First-principles data

Task: estimate the r2SCAN+D3(BJ) result for AlInSe3 in R3m.
Answer: volume 25 Å³ per atom

Q: What does LDA give for Sb3Se3O in P63/m?
A: The volume is 26 Å³ per atom.

Task: estimate the HISS result for Sr2Ni2SnSi3 in Cm.
Answer: volume 19 Å³ per atom

Task: estimate the PBEsol result for Au3Ni4 in C2/m (spins alternating (010) planes).
Answer: volume 13 Å³ per atom

Task: estimate the TM result for Cd2Si in Fm-3m.
Answer: volume 21 Å³ per atom

Task: estimate the PET-OMat-S (machine-learned potential) result for LaY2Zn6Al6 in Fmmm.
Answer: volume 19 Å³ per atom

Q: What does HSE06 give for Fe3Co4Ga2 in P-3m1?
A: The volume is 12 Å³ per atom.

Q: What does PBEsol give for Ta6W5Nb in Immm?
A: The volume is 17 Å³ per atom.